(cyclopentadienyl)tris(dimethylamido)hafnium adsorbed on (110)-oriented W with a (2×1) superstructure of O in threefold hollows (one O per two surface W atoms) (1.13 nm² surface unit cell, gas-phase pressure of 10 Pa) was studied in transition-state theory on r2SCAN+rVV10 (remark: not checked against measurements; crowded by its periodic images), where its log₁₀ of the equilibrium fractional surface coverage of the undissociated molecule at 250 °C, reactions excluded equals -2.2.
C at the Σ5 (210)[001] symmetric tilt grain boundary of Ir (fcc) (interstitially segregated, 6.05 solute atoms per square nanometre) was studied in DFT (r2SCAN) (remark: the solute changed the boundary's structure), where its nearest-neighbor C-Ir distance (shortest) equals 1.99 Å, its Bader partial charge on the C solute equals -0.59 e and its additional expansion perpendicular to the boundary plane vs. the clean boundary equals 0.26 Å.
Within harmonic transition-state theory on rev-vdW-DF2, Co(cyclo[CCHCHCHCH])* → Co* + cyclo[CCHCHCHCH]* on Si-terminated CoSi2(111) (remark: this method missed its lab check on barriers; no saddle was found on the path) is found to have a lg(k_fwd/s⁻¹) at 200 °C of 3.5, a lg(k_fwd/s⁻¹) at 300 °C of 5.5, a lg(k_fwd/s⁻¹) at 400 °C of 6.9 and a common logarithm of the rate constant of the back reaction in s⁻¹ per site, at 300 °C and unit coverages of 9.0.
Within r2SCAN+rVV10 with HSE06 band edges, substitutional Ag on the W site (Ag_W) in 2H-WSe2 (optimal growth conditions for doping, Ag at -0.16 eV and W at -1.74 eV on a chemical-potential scale where the pure elements are 0) (remark: a lower state may be missing; the defect may not keep this charge in a larger cell; not checked against measurements) is found to have a formation energy E_f of the defect with charge +2 for a Fermi level at the top of the valence band of 3.90 eV.
Within HSE06 on r2SCAN geometries, the intrinsic-type stacking fault on the (111) plane of indium antimonide (InSb) (F-43m) (normal strain of −3% across the plane (negative = compressive), σ_⊥ held at the resulting value and its work included, one per 51 Å in a periodic cell) (remark: not checked against measurements; the cell has little or no gap; a shift away from the gap comes only from the repetition) is found to have a calculated band gap reduction of -0.011 eV, a valence band maximum relative to that of the perfect crystal of -0.004 eV and a CBM shift relative to the perfect crystal of 0.007 eV.
Within r2SCAN + Landauer transport, the fcc Cu(111)/hcp Ru(0001) interface (layers listed bottom to top, 13:12 commensurate supercell, up to 1.4% strain, close-packed directions misaligned by 16° between successive crystals) (remark: this method missed its lab check; an idealized interface) is found to have a specific resistance of 1.05 fΩ m², a mean electron reflectivity seen from the lower Cu of 49.6 %, a mean electron reflectivity seen from the upper Ru of 67.7 % and a conductance per area from the Landauer formula of 0.5593 ×10¹⁵ S/m².
Within scalar-relativistic Hartree-Fock, the isolated neutral Sc–Te diatomic system (head-on impact, CM-frame energies, lowest electronic state obtained) (remark: not checked against measurements) is found to have a r_min(E = 1000 eV) of 0.610 Å and a r_min(E = 3000 eV) of 0.4206 Å.
Within r2SCAN+rVV10, the reaction In (adatom) + Al (top layer) → In (top layer) + Al (adatom) (an adatom's exchange into the top layer) on clean (10-10)-oriented AlN surface (periodic surface cell, 1.23 nm²) (remark: not checked against measurements) is found to have a forward reaction barrier, E_a,fwd of 2.93 eV and a reverse activation barrier E_a(rev) of 0.72 eV.
a near-interfacial H_i defect in the a-HfO2/single-layer MoS2 heterostructure (0.3 Å into the monolayer MoS2 from interface 1, bonded to 1 O at charge +1, bonded to 1 Hf at charge -1) was studied in HSE06+D3(BJ) (remark: one site in one model), where its net spin moment of the cell at charge 0 equals 1 μ_B, its nearest-neighbor distance of the H atom, to S, charge state 0 equals 1.376 Å, its IAO charge of the H atom, charge state 0 equals 0.10 e and its maximum on-site spin moment from Hirshfeld partitioning, on Mo, charge state 0 equals 0.65 μ_B.
Within RPBE on r2SCAN geometries, Mg diffusion via vacancies in nickel silicide (NiSi) (Pnma) (Si-site species + V_Si pair, cell setting b < a < c, chemical-potential range cut off by elemental precipitation or spontaneous vacancies, stability against other compounds not imposed) (remark: the same calculation in r2SCAN missed its lab check; an upper bound; diffusion in real samples may be far faster) is found to have a Ni-rich activation energy for diffusion via equilibrium vacancies of 1.93 eV and a Si-rich activation energy for diffusion via equilibrium vacancies of 2.85 eV.
Within ωB97M-V/SMD//B3LYP-D4 with no outer waters and a literature proton hydration energy, the reaction [Sb(C4H4O6)(OH)(H2O)](aq) ⇌ [Sb(C4H3O6)(OH)]⁻(aq) + H2O + H⁺(aq) (ligand, in any protonation state: L-tartrate) (remark: this method missed its lab check; the method's mean absolute error on like measurements is 4.1 log units) is found to have a pK_a at 25 °C of 1.8 and a ΔG°_rxn(25 °C) of 10.6 kJ/mol.
Substitutional C on the Si site (C_Si) in beta-Si3N4 (energetically preferred configuration in each charge state) was studied in DFT (r2SCAN) (remark: one charge would lose its carrier to a band; not checked against measurements), where its ε(+/0) − E_v equals 0.00 eV, its pressure coefficient of ε(+1/0) − E_V equals -39 meV/GPa and its d[E_C − ε(+1/0)]/dP equals 53 meV/GPa.
Within B2GP-PLYP-D3(BJ)//ωB97X-D3(BJ), the gas-phase dissociative ionization e⁻ + CHCl2Br → CHClBr + Cl⁺ + 2 e⁻ (remark: this method's mean absolute error is over its lab check's limit) is found to have a thermochemical onset at 0 K of 15.97 eV.
[CuF3]²⁻ dissolved in water (distorted T-shaped, singlet) was studied in B3LYP-D4/C-PCM with no outer waters, where its max. harmonic vib. freq. equals 467 cm⁻¹.
gaseous CH3F (10 Pa diluted in 100 Pa N2) was studied in unimolecular rate theory on r2SCAN-D4//PBE0-D3(BJ) (remark: the same calculation in ωB97M-V missed its lab check on main-group rates), where its decadic logarithm of the overall unimolecular decomposition rate by single-step reactions, in s⁻¹, at 100 °C equals -42.3, its decadic logarithm of the overall unimolecular decomposition rate by single-step reactions, in s⁻¹, at 200 °C equals -30.6, its decadic logarithm of the overall unimolecular decomposition rate by single-step reactions, in s⁻¹, at 300 °C equals -23.0 and its decadic logarithm of the overall unimolecular decomposition rate by single-step reactions, in s⁻¹, at 400 °C equals -17.7.
Within DFT (LDA), perovskite BaTiO3 with 1 Hf for Ti in 8 formula units (stress-free, space group R3m, pseudocubic axes a ≤ b ≤ c, single domain at 0 K and fixed strain) (remark: the same calculation in r2SCAN+rVV10 missed its lab check; the cell is polar, so this may be a frozen ferroelectric's response) is found to have a ⟨ε_s⟩ of 57.4, a static κ along the a axis of 57.4, an ε_b(0) of 57.4 and a static dielectric constant along c of 57.4.
Within r2SCAN+rVV10, the reaction B (adatom) + Si (top layer) → B (top layer) + Si (adatom) (an adatom's exchange into the top layer) on clean Si0.5Ge0.5(001)-(2×1) surface, pseudomorphically strained to Si (−2.0% strain) (periodic surface cell, 2.36 nm²) (remark: not checked against measurements; one random arrangement of the alloy) is found to have a forward reaction barrier, E_a,fwd of 0.93 eV and a reverse activation barrier E_a(rev) of 1.29 eV.
Within rev-vdW-DF2, F* on Si-terminated Mo3Si(110) (* = surface-bound atom) (remark: this method missed its lab check) is found to have a ΔE_ads (negative for stable adsorption) of -5.09 eV and a formation energy relative to HF(g) and H2(g) of -1.20 eV.
Within LDA on r2SCAN+rVV10 geometries, substitutional W_Hf defect at the (010) 180° domain wall of Pca2_1 Hf0.5Zr0.5O2 (wall preserving the tetragonal pattern and polar-layer registry, alternating cation layers stacked along c, defect of charge +2 at (0, 0, 0) in the nonpolar parent cell, one per 53 Å² of wall) (remark: not checked against measurements; the wall slides freely from some places; uncorrected for its images' field, which can attract the wall) is found to have a defect–domain-wall binding energy (positive = attractive) of 0.535 eV.
Within ωB97M-V//ωB97X-D3(BJ), gaseous TaF4Cl (name: chlorotetrafluorotantalum) (remark: not checked against measurements) is found to have a vertical ionisation energy (VIE) of 13.01 eV, an adiabatic ionization potential of 11.31 eV, an EA_v of 0.98 eV, an EA (adiabatic) of 1.57 eV and an anion vertical detachment energy of 2.30 eV.
Within DD-r2SCAN, a complex of a N vacancy and substitutional Mg on the Ga site (V_N–Mg_Ga) in gallium nitride (GaN) (energetically preferred configuration in each charge state) (remark: not checked against measurements) is found to have a P_min (q = +2, E_F at VBM), lowest principal value of the elastic dipole tensor P_ij (P > 0 for expansion) of 10.3 eV, a middle principal elastic dipole moment at charge +2, Fermi level at VBM (sign convention: positive expands the crystal) of 17.2 eV and a largest elastic dipole eigenvalue at charge +2, Fermi energy at the valence-band maximum (positive if the lattice expands) of 19.3 eV.
Within DFT (r2SCAN), an O atom (bonded to 2 Ga and 1 Zn; to 1 In, 2 Ga and 1 Zn without the defect; 3.09 Å from the defect) at an O vacancy (charge +2; the missing O was bonded to 2 Ga and 1 Zn; nearest metals Zn at 1.9 Å, Ga at 2.1 Å, Ga at 2.7 Å, In at 3.6 Å and Ga at 3.8 Å) in InGaZnO4 in the amorphous state (remark: not checked against measurements; a learned potential made the glass; includes a lasting rearrangement of the glass; without the cell's charged background, about 0.2 eV higher per unit of positive charge; with the core hole its sign may differ) is found to have an O 1s binding energy shift without final-state effects, relative to the O average in the defect-free film of 0.40 eV and an initial-state ΔBE(O 1s) vs. the same atom without the defect of -0.12 eV.
the gas-phase reaction SnMe3Cl → SnMe2Cl + Me was studied in a collision-limit estimate on CCSD(T)//PBE0-D3(BJ) (remark: not checked against measurements), where its upper-bound log10 k(p→∞) at 200 °C, with k in s⁻¹ equals -13.5, its upper-bound log10 k(p→∞) at 300 °C, with k in s⁻¹ equals -7.9 and its upper-bound log10 k(p→∞) at 400 °C, with k in s⁻¹ equals -4.0.
Within a mean-field microkinetic model on optB88-vdW//rev-vdW-DF2 (worse than guessing on published processes), thermal ALD of Ru on Ru(10-15) from alternating pulses of (η5-C5H5)Ru(CO)2(C2H5) and H2 (doses: 10 Pa for 2 s then 100 Pa for 10 s, with 5 s purges) (remark: this model missed its lab check; every site acts as a step edge in the model; the precursor already loosens a ligand as it lands; the model has no sink for the precursor's carbon, so any that stays limits growth; no growth of Ru, with solid C favoured; that may be false, as this functional puts deposition too far uphill) is found to have a net areal density of Ru atoms added per cycle at 100 °C of 0.00 atoms/nm², a net areal density of Ru atoms added per cycle at 300 °C of 0.10 atoms/nm² and a net areal density of Ru atoms added per cycle at 400 °C of 0.080 atoms/nm².
the H-transfer step from adsorbed CH3CNC to the Rh(111) surface, CH3CNC* → CH2CNC* + H* was studied in r2SCAN+rVV10//rev-vdW-DF2 (remark: not checked against measurements; the slab's lower magnetic state isn't used), where its reaction energy for separately adsorbed reactants and products equals -0.18 eV.
Within HISS, N on O's site in amorphous In-Ga-Zn oxide (In:Ga:Zn = 2:1:2) (at an O site originally bonded to Ga at 1.90 Å, In at 2.04 Å, In at 2.11 Å) (remark: a learned potential made the glass; not checked against measurements, and a related check on crystals missed; a single hole may be bound too weakly; one site in one model) is found to have an E_c − ε(+/0) of 1.16 eV, an E_c − ε(0/-) of 1.61 eV, an ε(+/0) − E_v of 1.98 eV and an ε(0/-) − E_v of 1.53 eV.
Substitutional Pt on the Si site (Pt_Si) in quartz (SiO2) (P3221) (overall spin moment 1 μB when the defect charge is -3, 0 μB when it is -4) was studied in DD-r2SCAN (remark: one charge is never the lowest (negative U); an unsure charge correction; such values missed their lab check), where its structural relaxation energy of the q = -3 state from the atomic positions of the q = -4 state equals 1.54 eV and its structural relaxation energy of the q = -4 state from the atomic positions of the q = -3 state equals 1.44 eV.
An O atom (bonded to 1 In and 2 Ga; 2.65 Å from the defect) at an O vacancy holding two H (charge 0; as two H on metals; the missing O was bonded to 1 In, 1 Ga and 2 Zn; nearest metals Zn at 1.7 Å, Ga at 1.9 Å, Zn at 2.3 Å, In at 2.4 Å and Zn at 3.5 Å) in In-Ga-Zn oxide (amorphous, 1:3:2 metal atomic ratio) was studied in LAK on r2SCAN geometries (remark: such values missed their lab check; a learned potential made the glass), where its NQCC C_Q for ¹⁷O equals 4.93 MHz.
Within DFT-PBEsol, an interstitial Mg atom (Mg_i) in c-BN (in the most stable geometry along its diffusion pathway) (remark: not checked against measurements) is found to have a principal value of the isotropic elastic dipole tensor, P, for q = +2 and E_F = E_VBM (positive = expansive) of 33.8 eV.
Within hybrid DFT (HSE06), interstitial Co in monoclinic ZrO2 (P21/c) is found to have a nearest-neighbor Co-O distance (charge state +3) of 1.81 Å, a nearest-neighbor Co-O distance (charge state +2) of 1.87 Å, a nearest-neighbor Co-O distance (charge state +1) of 1.99 Å, a nearest-neighbor Co-O distance (charge state 0) of 1.92 Å and a nearest-neighbor Co-O distance (charge state -1) of 1.87 Å.
Within rev-vdW-DF2, EtCOOH adsorbed on bare NiAl(110) (adsorbed as the whole molecule, 1.08 per square nanometre) (remark: the same calculation in r2SCAN+rVV10 missed its lab check) is found to have a binding energy to the surface (negative if bound) of -0.90 eV.
Within RPBE on r2SCAN geometries, the recoil ejection of O from the surface of rearranged form of bare β-Ga2O3(010) (kick along the outward normal to the O atom, which has 2 O-Ga bonds to the surface and is outermost, 1.37 nm² cell at 0 K) (remark: not checked against measurements) is found to have a vertical dissociation energy for removing a neutral oxygen atom at fixed geometry of 5.84 eV.